melt-quenched amorphous Si$_{17.9}$B$_{7.7}$Sr$_{5.5}$Ti$_{5.5}$O$_{63.6}$ by r²SCAN+rVV10 (remark: a learned potential made the glass) -> dens. 2.817 g cm⁻³, modulus of elasticity 57.7 GPa, average coordination number of the cations 4.38, average bond length 1.869 angstrom, formation energy -2.99 eV/atom
amorphous Fe53Ni24Zr18Al5 by r2SCAN (remark: a learned potential made the glass) -> dens. 7.504 g cm⁻³, CN_avg 12.4, average bond length 2.683 angstrom, formation energy -0.0619 eV/atom
amorphous Zr32Ge5Te63 oxide by r²SCAN+rVV10 (remark: a learned potential made the glass) -> dens. 5.222 g cm⁻³, modulus of elasticity 55.9 GPa, average coordination number of the cations 4.74, average bond length 2.014 angstrom, formation energy -1.93 eV/atom
melt-quenched amorphous Hf$_{20}$La$_{7.3}$Si$_{7.3}$O$_{65.5}$ by r²SCAN+rVV10 (remark: a learned potential made the glass) -> dens. 7.417 g cm⁻³, modulus of elasticity 123 GPa, average coordination number of the cations 6.13, average bond length 2.158 angstrom, formation energy -3.60 eV/atom
melt-quenched amorphous copper-titanium-nitrogen (51 at.% Cu, 10 at.% Ti and 39 at.% N) by r2SCAN (remark: a learned potential made the glass) -> dens. 5.626 g cm⁻³, CN_avg 7.78, average bond length 2.416 angstrom, formation energy 0.0360 eV/atom
amorphous iron-cobalt-boron (45 at.% Fe, 31 at.% Co and 24 at.% B) by r2SCAN (remark: a learned potential made the glass) -> dens. 7.662 g cm⁻³, CN_avg 12.2, average bond length 2.422 angstrom, formation energy -0.0151 eV/atom
melt-quenched amorphous Si$_{21.3}$Mg$_{18.1}$O$_{60.6}$ by r²SCAN+rVV10 (remark: a learned potential made the glass) -> dens. 2.703 g cm⁻³, modulus of elasticity 90.9 GPa, average coordination number of the cations 4.36, average bond length 1.830 angstrom, formation energy -2.99 eV/atom
amorphous iron-nickel-boron (50 at.% Fe, 29 at.% Ni and 21 at.% B) by r2SCAN (remark: a learned potential made the glass) -> dens. 7.684 g cm⁻³, CN_avg 12.1, average bond length 2.432 angstrom, formation energy -0.0148 eV/atom
amorphous Zr55Al27Y10La8 oxide by r²SCAN+rVV10 (remark: a learned potential made the glass) -> dens. 5.089 g cm⁻³, modulus of elasticity 141 GPa, average coordination number of the cations 6.10, average bond length 2.124 angstrom, formation energy -3.59 eV/atom
melt-quenched amorphous germanium-arsenic-tellurium-selenium (11.5 at.% Ge, 47 at.% As, 12 at.% Te and 29.5 at.% Se) by a learned potential -> dens. 4.551 g cm⁻³, number density of atoms 33.34 atoms/nm³, ⟨CN⟩ 2.733
melt-quenched amorphous germanium-arsenic-antimony-tellurium (16 at.% Ge, 15 at.% As, 18 at.% Sb and 51 at.% Te) by r²SCAN+rVV10 (remark: a learned potential made the glass) -> dens. 5.584 g cm⁻³, modulus of elasticity 23.6 GPa, CN_avg 2.72, average bond length 2.730 angstrom, formation energy 0.0469 eV/atom
amorphous Hf68Zr17Al10Si5 oxynitride with 50% N by r²SCAN+rVV10 (remark: a learned potential made the glass) -> dens. 8.454 g cm⁻³, modulus of elasticity 162 GPa, average coordination number of the cations 5.66, average bond length 2.106 angstrom, formation energy -2.60 eV/atom
melt-quenched amorphous Ta$_{25.2}$Ba$_{5.9}$O$_{68.9}$ by r²SCAN+rVV10 (remark: a learned potential made the glass) -> dens. 7.271 g cm⁻³, modulus of elasticity 74.0 GPa, average coordination number of the cations 6.20, average bond length 2.185 angstrom, formation energy -3.13 eV/atom
melt-quenched amorphous Al$_{21.4}$Y$_{12.1}$Si$_{5.4}$O$_{61.1}$ by a learned potential -> dens. 3.645 g cm⁻³, number density of atoms 78.95 atoms/nm³, average coordination number of the cations 5.009
melt-quenched amorphous Al$_{30.2}$Zr$_{9.2}$Hf$_{2.5}$O$_{36.6}$N$_{21.5}$ by r²SCAN+rVV10 (remark: a learned potential made the glass) -> dens. 4.214 g cm⁻³, modulus of elasticity 163 GPa, average coordination number of the cations 4.71, average bond length 1.944 angstrom, formation energy -2.57 eV/atom
melt-quenched amorphous ITZO (In:Sn:Zn = 37:34:29) by r²SCAN+rVV10 (remark: a learned potential made the glass) -> dens. 6.510 g cm⁻³, modulus of elasticity 114 GPa, average coordination number of the cations 5.36, average bond length 2.088 angstrom, formation energy -1.72 eV/atom
melt-quenched amorphous germanium-arsenic-antimony-tellurium (47 at.% Ge, 14 at.% As, 8 at.% Sb and 31 at.% Te) by r²SCAN+rVV10 (remark: a learned potential made the glass) -> dens. 5.479 g cm⁻³, modulus of elasticity 36.5 GPa, CN_avg 3.18, average bond length 2.617 angstrom, formation energy 0.0957 eV/atom
melt-quenched amorphous Al$_{22.6}$Hf$_{14.5}$O$_{62.9}$ by r²SCAN+rVV10 (remark: a learned potential made the glass) -> dens. 6.095 g cm⁻³, modulus of elasticity 158 GPa, average coordination number of the cations 5.28, average bond length 1.946 angstrom, formation energy -3.43 eV/atom
melt-quenched amorphous Zr$_{19.4}$Hf$_5$Sc$_{4.7}$Ta$_{4.3}$O$_{66.6}$ by r²SCAN+rVV10 (remark: a learned potential made the glass) -> dens. 6.332 g cm⁻³, modulus of elasticity 137 GPa, average coordination number of the cations 6.35, average bond length 2.102 angstrom, formation energy -3.60 eV/atom
melt-quenched amorphous indium-antimony-tellurium (18 at.% In, 42 at.% Sb and 40 at.% Te) by r²SCAN+rVV10 (remark: a learned potential made the glass) -> dens. 6.084 g cm⁻³, modulus of elasticity 29.0 GPa, CN_avg 3.07, average bond length 2.917 angstrom, formation energy -0.0679 eV/atom
melt-quenched amorphous Al$_{20.5}$Hf$_{10.2}$Y$_{7.2}$O$_{62}$ by r²SCAN+rVV10 (remark: a learned potential made the glass) -> dens. 5.515 g cm⁻³, modulus of elasticity 130 GPa, average coordination number of the cations 5.37, average bond length 2.017 angstrom, formation energy -3.49 eV/atom
melt-quenched amorphous Si$_{20.8}$La$_{9.3}$Al$_{5.7}$O$_{64.2}$ by a learned potential -> dens. 3.482 g cm⁻³, number density of atoms 68.58 atoms/nm³, average coordination number of the cations 4.799
melt-quenched amorphous Ta$_{20.9}$Hf$_{5.1}$Ti$_{3.9}$O$_{70.1}$ by r²SCAN+rVV10 (remark: a learned potential made the glass) -> dens. 7.383 g cm⁻³, modulus of elasticity 97.6 GPa, average coordination number of the cations 5.69, average bond length 1.981 angstrom, formation energy -3.15 eV/atom
amorphous Hf56La44 oxide by r²SCAN+rVV10 (remark: a learned potential made the glass) -> dens. 7.923 g cm⁻³, modulus of elasticity 105 GPa, average coordination number of the cations 6.58, average bond length 2.294 angstrom, formation energy -3.76 eV/atom
amorphous silicon zirconium oxynitride (Si0.92Zr0.08O1.53N0.313) by r²SCAN+rVV10 (remark: a learned potential made the glass) -> dens. 2.740 g cm⁻³, modulus of elasticity 102 GPa, average coordination number of the cations 4.10, average bond length 1.687 angstrom, formation energy -2.63 eV/atom
melt-quenched amorphous Al$_{18.2}$Ta$_{10.1}$Nb$_{5.4}$O$_{66.2}$ by r²SCAN+rVV10 (remark: a learned potential made the glass) -> dens. 5.104 g cm⁻³, modulus of elasticity 107 GPa, average coordination number of the cations 5.00, average bond length 1.886 angstrom, formation energy -3.07 eV/atom
melt-quenched amorphous La$_{13.4}$Nb$_{12.1}$Si$_{5.7}$Te$_{2.3}$O$_{66.4}$ by r²SCAN+rVV10 (remark: a learned potential made the glass) -> dens. 5.100 g cm⁻³, modulus of elasticity 74.4 GPa, average coordination number of the cations 5.99, average bond length 2.200 angstrom, formation energy -3.15 eV/atom
melt-quenched amorphous Hf$_{28.5}$Al$_{8.5}$O$_{49.8}$N$_{13.2}$ by r²SCAN+rVV10 (remark: a learned potential made the glass) -> dens. 8.667 g cm⁻³, modulus of elasticity 165 GPa, average coordination number of the cations 5.85, average bond length 2.070 angstrom, formation energy -3.17 eV/atom
melt-quenched amorphous Hf$_{23.8}$Ti$_{8.2}$Sr$_2$O$_{66}$ by r²SCAN+rVV10 (remark: a learned potential made the glass) -> dens. 7.994 g cm⁻³, modulus of elasticity 141 GPa, average coordination number of the cations 6.37, average bond length 2.114 angstrom, formation energy -3.62 eV/atom
melt-quenched amorphous (La$_{0.86}$Sc$_{0.14}$)$_2$O$_3$ by r²SCAN+rVV10 (remark: a learned potential made the glass) -> dens. 5.996 g cm⁻³, modulus of elasticity 80.5 GPa, average coordination number of the cations 6.30, average bond length 2.411 angstrom, formation energy -3.66 eV/atom
glassy Al-B-Si-Ba-O (cation ratio Al:B:Si:Ba = 45:27:23:5) by r²SCAN+rVV10 (remark: a learned potential made the glass) -> dens. 2.639 g cm⁻³, modulus of elasticity 65.3 GPa, average coordination number of the cations 4.11, average bond length 1.787 angstrom, formation energy -2.97 eV/atom
melt-quenched amorphous germanium-silicon-tellurium (33 at.% Ge, 37 at.% Si and 30 at.% Te) by r²SCAN+rVV10 (remark: a learned potential made the glass) -> dens. 4.459 g cm⁻³, modulus of elasticity 50.5 GPa, CN_avg 3.40, average bond length 2.493 angstrom, formation energy 0.114 eV/atom